DFT results

formula & space group & system & functional & result \\
\hline
Pd1 Rh4(001) & No. 71 & film thickness 13.5 Å & r²SCAN & nearest-neighbor distance averaged over all atoms 2.613 Å; slab thickness between the outermost nuclei 11.93 Å; minimum atomic pair distance r$_{min}$ 2.582 Å \\
Ga1 In2 P1 Sb2(11-20) & No. 156 & film thickness 4.4 Å & PBEsol & VBM depth below vacuum 5.00 eV \\